Task: estimate the PET-OMAD-S (machine-learned potential) result for rhombohedral In₃GaAlSb₅ (space group R3m, no. 160) (remark: without LO-TO splitting).
Answer: top zone-centre optical mode 310 1/cm

Task: estimate the HSE06 result for Co4HfNbSi4 (space group Cmmm) (+2.4% uniaxial strain along [100], other dimensions held) (remark: without LO-TO splitting).
Answer: top zone-centre optical mode 528 1/cm